Calculated properties

Ag4PbSI4 [P3m1]; PBE0; calculated least direct gap: 2.58 eV; density: 5.81 g/cm³